According to r2SCAN on r2SCAN+rVV10 geometries, a surface O atom (bonded to 2 Al, and to Hf of the adsorbate; 1.7 Å below the adsorbate-free surface's top heavy atom) beside reacted HfCl4 (split into Cl3Hf (on F and O) and Cl (on Al)) on a-Al2O3 with F coverage of 7.2 nm⁻² (adsorbed at a surface density of 0.90 × 10¹⁴ per cm²) (remark: one small patch, and a learned potential made the glass; the surface is metastable, as it has a lower form; other products may be lower) has a ground-state partial charge on O from Bader analysis of -1.57 e and a Bader charge on core-ionised O, counting the hole's positive charge of -0.89 e. According to r2SCAN on r2SCAN+rVV10 geometries, a surface O atom (bonded to Si, and to Si of the adsorbate; 0.3 Å below the adsorbate-free surface's top heavy atom; one of 2 alike) beside the adsorbed product of the step O-H* + O-SiHCl2* → (O)2SiHCl* + HCl (earlier: SiHCl3 binds at O-H and loses Cl as HCl) on amorphous SiO2 with 4.1 OH per nm² (coverage 0.69 per nm²) (remark: one small patch, and a learned potential made the glass; the surface is metastable, as it has a lower form; the product may have lower forms) has a ground-state partial charge on O from Bader analysis of -1.61 e, a Bader charge on core-ionised O, counting the hole's positive charge of -0.90 e and a difference between the highest and lowest initial-state O 1s shifts of like atoms of 0.14 eV. According to r2SCAN on r2SCAN+rVV10 geometries, a surface O atom (bonded to H and Hf, and to Hf of the adsorbate; donating an H bond to O; level with the adsorbate-free surface's top heavy atom) beside intact adsorbed Hf(NMe2)4 on a-HfO2 with OH coverage of 6.7 nm⁻² (adsorbed at a surface density of 0.84 × 10¹⁴ per cm²) (remark: one small patch, and a learned potential made the glass; at best metastable, as a reacted form is lower; a bond of the surface opens) has a ground-state partial charge on O from Bader analysis of -1.35 e and a Bader charge on core-ionised O, counting the hole's positive charge of -0.82 e.